According to PET-OMat-S (machine-learned potential), C54 titanium digermanide (+2% (100) biaxial strain, out-of-plane dimension fixed) has a strain energy of 11.52 meV atom⁻¹ and a mean in-plane stress (negative in compression) of 5.441 GPa. At the LAK level, Mg2CaBN3 (P63/mmc) (-1.5% biaxial strain in the (0001) plane) shows a strain energy of 4.392 meV atom⁻¹ and a mean in-plane stress (negative in compression) of -3.102 GPa. According to GGA-PBEsol, zinc-blende aluminium arsenide (+1% equibiaxial strain in (111)) has a strain energy of 2.159 meV atom⁻¹ and a mean in-plane stress (negative in compression) of 1.533 GPa. According to rSCAN, Al2NP (R3m) (-4.5% biaxial strain in the (0001) plane, other dimensions held) has a strain energy of 57.09 meV atom⁻¹ and a mean in-plane stress (negative in compression) of -14.22 GPa. According to r²SCAN+D3(BJ), K2 Li1 Na1 S1 Se1 (Pmm2) (+1% equibiaxial strain in (100)) has a strain energy of 0.874 meV atom⁻¹ and a mean in-plane stress (negative in compression) of 0.555 GPa. At the r²SCAN level, Sc5Al2N7 (R-3m) (+1.5% biaxial strain in the (0001) plane) shows a strain energy of 7.812 meV atom⁻¹ and a mean in-plane stress (negative in compression) of 7.751 GPa. At the DFT-LDA level, Cd2 S3 Se1 Zn2 (Cmm2) (+3.6% strain along [010], no Poisson relaxation) shows a strain energy of 9.601 meV atom⁻¹ and a tension-positive uniaxial stress of 3.730 GPa. At the r²SCAN level, orthorhombic barium silicide (+1.5% uniaxial strain parallel to [001]) shows a strain energy of 0.992 meV atom⁻¹ and a tension-positive uniaxial stress of 0.708 GPa. At the SevenNet-0 (machine-learned potential) level, Br6 Mg1 Sn1 (R-3) (+3% equibiaxial strain in (0001)) shows a strain energy of 4.295 meV atom⁻¹ and a mean in-plane stress (negative in compression) of 0.592 GPa. At the r²SCAN level, Ge3 Pb1 Si3 Sn1 (Pm) (+0.8% equibiaxial strain in (001)) shows a strain energy of 1.480 meV atom⁻¹ and a mean in-plane stress (negative in compression) of 1.167 GPa. According to Tersoff (force field), carborundum (SiC) (Imm2) (+2.25% (010) biaxial strain, out-of-plane dimension fixed) (remark: doubtful: it relaxed to a cell whose proportions differ from the given one's by over 8%) has a strain energy of 17.84 meV atom⁻¹ and a mean in-plane stress (negative in compression) of 11.73 GPa. At the SevenNet-l3i5 (machine-learned potential) level, Bi1 F1 O2 Pb1 (P2_1/m) (-0.75% uniaxial strain parallel to [001]) shows a strain energy of 0.131 meV atom⁻¹ and a tension-positive uniaxial stress of -0.299 GPa. At the GGA-PBEsol level, Ag2 F6 Rb1 Rh1 (R-3) (+1.6% (11-20) biaxial strain, out-of-plane dimension fixed) shows a strain energy of 2.094 meV atom⁻¹ and a mean in-plane stress (negative in compression) of 1.230 GPa. According to DFT-LDA, Ge4 S1 Se4 Sn1 (R3m) (-3% strain along [0001], no Poisson relaxation) (remark: doubtful: it relaxed to a cell whose proportions differ from the given one's by over 8%) has a strain energy of 4.776 meV atom⁻¹ and a tension-positive uniaxial stress of -2.380 GPa. At the r²SCAN+SOC level, In2GaTe2Se (P-3m1) (+3% biaxial strain in the (11-20) plane, other dimensions held) shows a strain energy of 15.15 meV atom⁻¹ and a mean in-plane stress (negative in compression) of 2.783 GPa. At the GGA-PBEsol level, Al3 N4 Sc1 (Pm) (+1% equibiaxial strain in (100)) shows a strain energy of 2.114 meV atom⁻¹ and a mean in-plane stress (negative in compression) of 3.036 GPa.